{"compound": "CaSrGe2O6", "space_group": "Pmma", "system": "2/2 superlattice", "method": "HISS", "elastic Debye temperature θ_D [K]": 747.2}
{"compound": "AuAg", "space_group": "Pmma", "system": "1/1 superlattice", "method": "r2SCAN meta-GGA", "elastic Debye temperature θ_D [K]": 185.7}
{"compound": "AgGaSeS", "space_group": "Pmm2", "system": "1 + 1 superlattice", "method": "optPBE-vdW", "elastic Debye temperature θ_D [K]": 214.6}
{"compound": "In4SeS", "space_group": "R3m", "system": "1/1 superlattice", "method": "PET-MAD-S 1.6 (machine-learned potential)", "elastic Debye temperature θ_D [K]": 182.2}
{"compound": "Cu2As2SeS", "space_group": "Pmc2_1", "system": "1/1 superlattice", "method": "MACE-MPA-0 (machine-learned potential)", "elastic Debye temperature θ_D [K]": 237.5}
{"compound": "MgCaRbCsSb2", "space_group": "Pmm2", "system": "1/1 superlattice", "method": "PET-OMat-S (machine-learned potential)", "elastic Debye temperature θ_D [K]": 169.4}
{"compound": "TiRbKCl5", "space_group": "Pmmm", "system": "1/1 superlattice", "method": "MACE-MPA-0 (machine-learned potential)", "elastic Debye temperature θ_D [K]": 157.6}
{"compound": "PdNiCo2Si4", "space_group": "P1", "system": "1/1 superlattice", "method": "PET-OMat-S (machine-learned potential)", "elastic Debye temperature θ_D [K]": 449.3}
{"compound": "Mo2SiGe3", "space_group": "Amm2", "method": "PET-MAD-S 1.6 (machine-learned potential)", "elastic Debye temperature θ_D [K]": 574.5}
{"compound": "CuAlPt2W2", "space_group": "P4mm", "system": "1/1 superlattice", "method": "EAM (force field)", "elastic Debye temperature θ_D [K]": 213.5}
{"compound": "Sn2In2Ir", "space_group": "Aea2", "system": "1/1 superlattice", "method": "PET-MAD-S 1.6 (machine-learned potential)", "elastic Debye temperature θ_D [K]": 237.8}
{"compound": "Ga3InPNAs2", "space_group": "Pm", "system": "2/2 superlattice", "method": "PET-OMat-S (machine-learned potential)", "elastic Debye temperature θ_D [K]": 319.2}
{"compound": "RhMnAu2S4", "space_group": "P2", "system": "1/1 superlattice", "method": "MACE-MPA-0 (machine-learned potential)", "elastic Debye temperature θ_D [K]": 227.4}
{"compound": "TiZrSi", "space_group": "Pma2", "system": "2/2 superlattice", "method": "DFT (PBEsol)", "elastic Debye temperature θ_D [K]": 404.9}
{"compound": "SnInCo", "space_group": "P4/mbm", "system": "1/1 superlattice", "method": "DFT (PBEsol)", "elastic Debye temperature θ_D [K]": 304.8}
{"compound": "YNi2SiGe", "space_group": "P4/nmm", "system": "1 + 1 superlattice", "method": "DFT (PBEsol)", "elastic Debye temperature θ_D [K]": 411.9}
{"compound": "InCuSeS", "space_group": "Pmm2", "system": "1/1 superlattice", "method": "PBEsol+D3(BJ)", "elastic Debye temperature θ_D [K]": 246.4}
{"compound": "WMoB", "space_group": "P4/mbm", "system": "1/1 superlattice", "method": "DFT (PBEsol)", "elastic Debye temperature θ_D [K]": 504.6}
{"compound": "Pt3Ni3Ti4", "space_group": "Amm2", "system": "1/1 superlattice", "method": "EAM (force field)", "elastic Debye temperature θ_D [K]": 260.7}
{"compound": "Pd2Lu2Li2SiGe", "space_group": "P3m1", "system": "3/3 superlattice", "method": "DFT (PBEsol)", "elastic Debye temperature θ_D [K]": 307.3}
{"compound": "AuPt4Ru", "space_group": "Amm2", "method": "PET-OMat-S (machine-learned potential)", "elastic Debye temperature θ_D [K]": 214.2}
{"compound": "UCaSi4", "space_group": "I-4m2", "system": "1/1 superlattice", "method": "PET-OMat-S (machine-learned potential)", "elastic Debye temperature θ_D [K]": 337.1}
{"compound": "InScN2", "space_group": "Cmmm", "system": "1/1 superlattice", "method": "PET-OMat-S (machine-learned potential)", "elastic Debye temperature θ_D [K]": 364.5}
{"compound": "In6ZrHf", "space_group": "I4mm", "system": "1/1 superlattice", "method": "PET-OMat-S (machine-learned potential)", "elastic Debye temperature θ_D [K]": 225.5}
{"compound": "Au2W3Ta3", "space_group": "R32", "system": "1/1 superlattice", "method": "EAM (force field)", "elastic Debye temperature θ_D [K]": 282.6}
{"compound": "Ag2YbLiSbP", "space_group": "P3m1", "system": "1/1 superlattice", "method": "PET-OMat-S (machine-learned potential)", "elastic Debye temperature θ_D [K]": 227.8}
{"compound": "Ga2Mn2SmLa", "space_group": "P4mm", "system": "1/1 superlattice", "method": "SevenNet-l3i5 (machine-learned potential)", "elastic Debye temperature θ_D [K]": 174.9}
{"compound": "TaHfTi2C2N2", "space_group": "Cm", "system": "1/1 superlattice", "method": "PET-OMAD-S (machine-learned potential)", "elastic Debye temperature θ_D [K]": 615.7}
{"compound": "Sn2Pd3Ni3", "space_group": "Pmm2", "system": "1/1 superlattice", "method": "MACE-MPA-0 (machine-learned potential)", "elastic Debye temperature θ_D [K]": 285.2}
{"compound": "Au2Cu2Cd2Pd", "space_group": "Pmm2", "system": "1/1 superlattice", "method": "PET-MAD-S 1.6 (machine-learned potential)", "elastic Debye temperature θ_D [K]": 198.3}
{"compound": "Ag2ScAlO4", "space_group": "P2/c", "system": "2 + 2 superlattice", "method": "DFT (PBEsol)", "elastic Debye temperature θ_D [K]": 421.2}
{"compound": "W2SiGe3", "space_group": "Amm2", "method": "r2SCAN meta-GGA", "elastic Debye temperature θ_D [K]": 510.3}